Computed values

According to a learned potential (on structures that it relaxed and DFT didn't), Sc2Ir5AlB2 (space group P4/mbm) (ion: B, by: vacancy, directions: 1) has a MLIP migration energy for vacancy-mediated B diffusion along the most favorable pathway of 2.74 eV.